Computed values

(010)-oriented SrY2Ni4Ga2 surface (C2/m, no. 12), 8.1 Å slab; vdW-DF2; D(E) averaged from about 0.2 eV below to about 0.2 eV above EF: 0.876 states/eV per atom
(10-10)-oriented Ti2PtAl3 surface (P63/mmc, no. 194), 8.9 Å slab; DFT (PBEsol); E_vac − EF: 4.03 eV
Ca4Pd2Au (R-3m, no. 166); DFT (PBEsol); D(E) averaged from about 0.4 eV below to about 0.4 eV above EF: 0.511 states/eV per atom
β-YPS (C2/m, no. 12); DFT (PBEsol); B0: 145 GPa; vs observed: Y2Si2O7 (γ, P21/c): bulk modulus 112 GPa (ceramic)
HfSn2S3Se3 (R3, no. 146); rVV10; average volume per atom: 25.4 Å³ per atom
(11-20)-oriented Ti4Co3Pd surface (R-3m, no. 166), 6.3 Å slab; r2SCAN meta-GGA (remark: doubtful); net spin moment: 0.06 Bohr magnetons per atom
Ti3S (Cmcm); TM (remark: doubtful: it includes the strain energy of another functional's geometry); ΔHf: -0.92 eV per atom
(100)-oriented ordered Si0.5Sn0.5 surface (Pmna, no. 53), H-capped slab of thickness 8.3 Å; DFT (PBEsol); electron affinity (EA): 3.80 eV
ZrCoSi (Cmcm, no. 63); r2SCAN+rVV10; theoretical Eg: 0.00 eV
(110)-oriented Cu2SiO3 surface (Cmc21, no. 36), 14.0 Å slab; DFT (PBEsol); electron affinity (EA): 4.99 eV
(100)-oriented Ti2PtNi2 surface (P4/mbm, no. 127), 6.7 Å slab; HISS (remark: doubtful: it includes the strain energy of another functional's geometry); surface energy per unit area: 2.54 J m-2
Pb3Sn2Se2Te3 (C2/m), (100) surface, 19.1 Å film; SevenNet-0 (machine-learned potential); surface energy per unit area: 0.22 J m-2